Pm-3m LaAlO3(110) on R-3 BiI3(01-12) | r²SCAN+rVV10 | work of separation W_sep 0.509 J m-2 | minimum atom–atom distance between film and substrate 2.07 Å | interface dipole Δ -0.373 eV
GaSb(110) [F-43m]/Ba2ZrO4(001) [I4/mmm] interface | r²SCAN+rVV10 | work of separation W_sep 0.501 J m-2 | minimum atom–atom distance between film and substrate 1.88 Å | interface dipole Δ 3.03 eV
TaRu(110) [P4/mmm]/HfW2(111) [Fd-3m] interface, coincidence cell 3 | r²SCAN+rVV10 | work of separation W_sep 5.90 J m-2 | minimum atom–atom distance between film and substrate 2.54 Å | work function of TaRu minus that of HfW2 -0.392 eV
Na(110) [Im-3m]/PtSn2(110) [Fm-3m] interface, coincidence cell 4 | r²SCAN+rVV10 | work of separation W_sep 1.11 J m-2 | minimum atom–atom distance between film and substrate 2.86 Å | work function of Na minus that of PtSn2 -1.60 eV